According to HSE06, Eu2O2S [P-3m1] has a largest local magnetic moment (spin contribution) of 5.911 μB.

According to HSE12, CsTiI3 [P63/mmc] (+2% isotropic strain within the (10-10) plane) has a largest local magnetic moment (spin contribution) of 1.553 μB.

According to HSE06, Cr2AsTe6 [P-31m] (on the lattice of Cr2SbTe6) has a largest local magnetic moment (spin contribution) of 3.141 μB.

According to LC-ωPBE, wolframite-type MnMoO4 (biaxially strained by -2.25% in the (001) plane, cell otherwise fixed) has a largest local magnetic moment (spin contribution) of 4.502 μB.

At the r2SCAN level, GdNbO4 [I41/a] (+1.2% biaxial strain in the (001) plane) shows a largest local magnetic moment (spin contribution) of 6.751 μB.

At the EV93 level, AmBr2 [P21/c] shows a largest local magnetic moment (spin contribution) of 6.913 μB.

According to PBEsol+SOC, Mg3MnO4 [Cmmm] has a largest local magnetic moment (spin contribution) of 4.366 μB and a maximum absolute local orbital moment of 0.001 μB.

According to TM, V2AgO6 [P-1] has a largest local magnetic moment (spin contribution) of 0.448 μB.

According to r2SCAN, LaMn2SiN [Cmcm] (+1.5% uniaxial strain along [100], other dimensions held) has a largest local magnetic moment (spin contribution) of 3.506 μB, an energy relative to the unstrained structure of 1.959 meV atom⁻¹ and an applied uniaxial stress (σ > 0 for tension) of 2.739 GPa.

According to PBEsol, CsMnCl3 [Pm-3m] (-3% isotropic strain within the (001) plane) has a largest local magnetic moment (spin contribution) of 4.269 μB, a MAE (positive for easy axis) of 0.005 meV atom⁻¹, a magnetocrystalline anisotropy energy density (positive for an easy axis) of 0.035 MJ/m³, an orbital part of the moment on the most strongly magnetic element of 0.006 μB, an energy relative to the unstrained structure of 11.61 meV atom⁻¹ and a mean in-plane stress σ∥ (positive = tensile) of -2.548 GPa.

At the HSEsol level, CrAs2Se6 [R3] shows a largest local magnetic moment (spin contribution) of 3.020 μB.

At the HSE06+D3(BJ) level, VPt2S2Se4 [P3m1] (spins alternating (10-10) planes) shows a largest local magnetic moment (spin contribution) of 1.640 μB.